| Compound | Space group | Case | Method | Remark | Result | experimental value |
|---|---|---|---|---|---|---|
| Mg2Al2Se3Te2 | P-3m1 | atomically thin sheet, 1L nanosheet | rVV10 | - | formation energy -0.8 eV/atom | - |
| rock-salt KBr | Fm-3m | (001) surface, slab thickness = 19.7 Å | HSE06 hybrid DFT | - | average distance from each atom to its closest neighbor 3.319 Å; slab thickness d between the centres of the outermost atoms 16.70 Å; minimum interatomic distance 3.291 Å | - |
| Nb2In | I4/mmm | substitutional vanadium impurity at the Nb site, substitution level 1/18 | HSE06 hybrid DFT | - | near-Fermi-level density of states (DOS, window half-width ≈ 0.4 eV) 0.564 states/eV per atom | - |
| CrSnO4 | I-4m2 | - | DFT (PBEsol) | - | magnetic moment 0.3 μB/atom | - |
| MgY2S3 | P-3m1 | - | PET-OMAD-S (machine-learned potential) | without LO-TO splitting | ω_max(Γ) 340 cm^-1 | - |
| high-pressure delta-V2O5 | - | substitutional Pt impurity at the vanadium site, 8.33% Pt-doped | DD-PBE0 | - | calculated widest band gap in the vicinity of the Fermi level 1.067 eV; calculated energy of the lowest unoccupied state relative to the highest occupied state 1.060 eV; total spin magnetic moment of the cell 1 μ_B; maximum local spin moment 0.432 μ_B | undoped V2O5 (Pmmn): band gap = 2.23 eV |
| CdZn5Se4Te2 | P31m | - | DFT (PBEsol) | - | incompressibility 57 GPa | - |
| In4AlAsSb4 | P1 | substitutional Sn impurity at the In site (site 4 of 4), substitution level 1/12 | DFT (PBEsol) | doubtful | substitutional energy 0.6 eV | - |